First-principles data

formula & system & method & remark & result \\
\hline
SiH$_2$Cl$_2$ + HCOOH → SiHCl$_2$OCHO + H$_2$ (gas-phase protonolysis) & - & transition-state theory with Eckart tunneling on PW6B95-D3(BJ)//ωB97X-D3(BJ) & the same calculation in ωB97M-V missed its lab check on rates & log10(k$_∞$/cm³ molecule⁻¹ s⁻¹) at 100 °C -27.0; log10(k$_∞$/cm³ molecule⁻¹ s⁻¹) at 200 °C -24.5; log10(k$_∞$/cm³ molecule⁻¹ s⁻¹) at 300 °C -22.8; log10(k$_∞$/cm³ molecule⁻¹ s⁻¹) at 400 °C -21.6 \\
sapphire (Al$_2$O$_3$) & P substituting for Al, charge +1, spin 1/2, about C3 symmetry, nucleus: P with 3 O at 1.64 Å, part of the defect and with the most spin & DD-PBE0 on HSE06 geometries & this charge is never the stable one & spin-up minus spin-down electron count in the atom's Voronoi cell 0.477 electrons \\